First-principles data

At the RPBE on r²SCAN geometries level, an extra Ge atom in amorphous Ru80P20 (relaxed from the largest voids, mean over sites) (remark: not checked against measurements; a learned potential made the glass; other atoms move most in some hops) shows an insertion energy at the transition state of the easiest hop, with respect to bulk Ge of 1.23 eV. According to PBEsol on r²SCAN geometries, a single interstitial Au atom in a-Ru80P20 (relaxed from the largest voids, mean over sites) (remark: not checked against measurements; a learned potential made the glass; other atoms move most in some hops) has an insertion energy at the transition state of the easiest hop, with respect to bulk Au of 3.35 eV. According to PBEsol on r²SCAN geometries, a single interstitial K atom in a-Ta4N5 (relaxed from the largest voids, mean over sites) (remark: the same calculation in r2SCAN missed its lab check; a learned potential made the glass; an estimate, as the glass settled further at some sites; single hops understate the barrier to diffusion) has an insertion energy at the transition state of the easiest hop, with respect to bulk K of 4.22 eV. According to PBEsol on r²SCAN geometries, a single interstitial Re atom in a-TaN (relaxed from the largest voids, mean over sites) (remark: the same calculation in r2SCAN missed its lab check; a learned potential made the glass; the glass settled further at some sites; an estimate, as the glass settled further at some sites; single hops understate the barrier to diffusion) has an insertion energy at the transition state of the easiest hop, with respect to bulk Re of 3.10 eV. At the PBEsol on r²SCAN geometries level, a single interstitial Ni atom in a-Ni55W45 (relaxed from the largest voids, mean over sites) (remark: not checked against measurements; a learned potential made the glass; a lower path may be missing) shows an insertion energy at the transition state of the easiest hop, with respect to bulk Ni of 1.79 eV. At the RPBE on r²SCAN geometries level, a single interstitial Sn atom in a-Ta4N5 (relaxed from the largest voids, mean over sites) (remark: the same calculation in r2SCAN missed its lab check; a learned potential made the glass; other atoms move most in some hops; an estimate, as the glass settled further at some sites; single hops understate the barrier to diffusion) shows an insertion energy at the transition state of the easiest hop, with respect to bulk Sn of 4.00 eV. At the PBEsol on r²SCAN geometries level, an extra Hf atom in amorphous Pd80Si20 (relaxed from the largest voids, mean over sites) (remark: not checked against measurements; a learned potential made the glass; other atoms move most in some hops) shows an insertion energy at the transition state of the easiest hop, with respect to bulk Hf of -0.48 eV. At the RPBE on r²SCAN geometries level, a single interstitial Pd atom in a-MoN (relaxed from the largest voids, mean over sites) (remark: the same calculation in r2SCAN missed its lab check; a learned potential made the glass; some hops end in hardly any well; an estimate, as the glass settled further at some sites; the glass settled further at some sites; single hops understate the barrier to diffusion) shows an insertion energy at the transition state of the easiest hop, with respect to bulk Pd of 2.25 eV. At the r2SCAN meta-GGA level, a single interstitial Pd atom in a-TiB2 (relaxed from the largest voids, mean over sites) (remark: this method missed its lab check; a learned potential made the glass; the glass settled further at some sites; an estimate, as the glass settled further at some sites; single hops understate the barrier to diffusion) shows an insertion energy at the transition state of the easiest hop, with respect to bulk Pd of 1.37 eV. At the r2SCAN meta-GGA level, an extra Ta atom in amorphous TiN (relaxed from the largest voids, mean over sites) (remark: this method missed its lab check; a learned potential made the glass; a lower path may be missing; an estimate, as the glass settled further at some sites; single hops understate the barrier to diffusion) shows an insertion energy at the transition state of the easiest hop, with respect to bulk Ta of 2.20 eV. According to r2SCAN meta-GGA, an extra Ge atom in amorphous Ni55W45 (relaxed from the largest voids, mean over sites) (remark: not checked against measurements; a learned potential made the glass; other atoms move most in some hops; some hops end in hardly any well) has an insertion energy at the transition state of the easiest hop, with respect to bulk Ge of 1.57 eV. According to PBEsol on r²SCAN geometries, a single interstitial Ti atom in a-Ti47N33O20 (relaxed from the largest voids, mean over sites) (remark: the same calculation in r2SCAN missed its lab check; a learned potential made the glass; single hops understate the barrier to diffusion) has an insertion energy at the transition state of the easiest hop, with respect to bulk Ti of 0.20 eV.